First-principles data

initially clean Si(100)-p(2×2) with buckled dimers after adsorption of 3.4 S atoms per nm², reaction H2S(g) → S(surface) + H2(g), cell area 1.18 nm² / HSE06//r2SCAN+rVV10 (remark: r2SCAN+rVV10 missed its lab check on metals; a rebuilt layer, which a real surface needn't reach) / cumulative average reaction energy up to this coverage, starting from zero: -1.35 eV
initially bare TiN(100), after adsorbing 2.8 S per nm², reaction 1/2 S2(g) → S(surface), 0.71 nm² cell / rev-vdW-DF2//r2SCAN+rVV10 (remark: not checked against measurements; a rebuilt layer, which a real surface needn't reach) / cumulative average reaction energy up to this coverage, starting from zero: -1.34 eV / mean differential reaction energy over the coverage step from 1.4 per nm² to this coverage: -1.17 eV
(2×1) O/W(110) surface (1/2 ML O in 3-fold hollows) with an additional 14.2 adsorbed F per nm², reaction F(g) → F(surface), cell area 1.13 nm² / RPBE//r2SCAN+rVV10 (remark: r2SCAN+rVV10 missed its lab check; a rebuilt layer, which a real surface needn't reach) / cumulative average reaction energy up to this coverage, starting from zero: -4.13 eV
initially clean SrO-ended tetragonal SrTiO3(001) slab in which 0.8 O nm⁻² have each been replaced by 2 Br, reaction O(surface) + Br2(g) → 2 Br(surface) + 1/2 O2(g), cell area 1.21 nm² / rev-vdW-DF2//r2SCAN+rVV10 (remark: not checked against measurements) / cumulative average reaction energy up to this coverage, starting from zero: -2.06 eV
H/Ag(111) with 4.6 H atoms nm⁻² adsorbed on the originally clean surface, reaction 1/2 H2(g) → H(surface), cell area 0.86 nm² / rev-vdW-DF2//r2SCAN+rVV10 (remark: r2SCAN+rVV10 missed its lab check) / cumulative average reaction energy up to this coverage, starting from zero: 0.17 eV / mean differential reaction energy over the coverage step from 3.5 per nm² to this coverage: 0.15 eV
4H-SiC(000-1) with one H on each top C atom, after adsorbing 2.0 HF per nm², reaction HF(g) → HF(surface, split or whole), cell area 0.98 nm² / RPBE//r2SCAN+rVV10 (remark: r2SCAN+rVV10 missed its lab check on metals; a rebuilt layer, which a real surface needn't reach; on the hexagonally stacked one of this polytype's two terraces) / cumulative average reaction energy up to this coverage, starting from zero: -0.53 eV / mean differential reaction energy over the coverage step from 1.0 per nm² to this coverage: -0.51 eV
Cl/Ir(100) with 13.6 Cl atoms nm⁻² adsorbed on the originally clean surface, reaction HCl(g) → Cl(surface) + 1/2 H2(g), cell area 1.18 nm² / r2SCAN+rVV10 (remark: this method missed its lab check; a rebuilt layer, which a real surface needn't reach) / cumulative average reaction energy up to this coverage, starting from zero: -0.63 eV
initially bare Nb(110), after adsorbing 6.5 N per nm², reaction NH3(g) → N(surface) + 3/2 H2(g), 0.92 nm² cell / RPBE//r2SCAN+rVV10 (remark: r2SCAN+rVV10 missed its lab check; a rebuilt layer, which a real surface needn't reach) / cumulative average reaction energy up to this coverage, starting from zero: -1.34 eV
F/Rh(100) with 3.5 F atoms nm⁻² adsorbed on the originally clean surface, reaction F(g) → F(surface), cell area 1.15 nm² / RPBE//r2SCAN+rVV10 (remark: r2SCAN+rVV10 missed its lab check) / cumulative average reaction energy up to this coverage, starting from zero: -3.44 eV
GaN(10-10) + 18.3 H/nm² (adsorbed on the bare surface), reaction 1/2 H2(g) → H(surface), cell area 0.99 nm² / RPBE//r2SCAN+rVV10 (remark: not checked against measurements; a rebuilt layer, which a real surface needn't reach) / cumulative average reaction energy up to this coverage, starting from zero: -0.44 eV / mean differential reaction energy over the coverage step from 12.2 per nm² to this coverage: 0.21 eV
hydroxylated monoclinic HfO2(001) surface bearing 7.6 bridging OH/nm², after 1.9 OH/nm² were substituted by Br, reaction OH(surface) + HBr(g) → Br(surface) + H2O(g), cell area 1.05 nm² / RPBE//r2SCAN+rVV10 (remark: not checked against measurements) / cumulative average reaction energy up to this coverage, starting from zero: -0.19 eV / mean differential reaction energy over the coverage step from 0.9 per nm² to this coverage: -0.14 eV
Ge(100)-(2×1), with one H on each dimer atom, after replacing 1.6 H per nm² by Cl, reaction H(surface) + 1/2 Cl2(g) → Cl(surface) + 1/2 H2(g), 1.28 nm² cell / HSE06//r2SCAN+rVV10 (remark: r2SCAN+rVV10 missed its lab check on metals) / cumulative average reaction energy up to this coverage, starting from zero: -1.50 eV
β-Si3N4(10-10) bearing 4.5 NH2 and 4.5 NH per nm², following the adsorption of 1.5 HF per nm², reaction HF(g) → HF(surface, split or whole), cell area 1.32 nm² / r2SCAN+rVV10 (remark: not checked against measurements) / cumulative average reaction energy up to this coverage, starting from zero: -1.61 eV / mean differential reaction energy over the coverage step from 0.8 per nm² to this coverage: -1.64 eV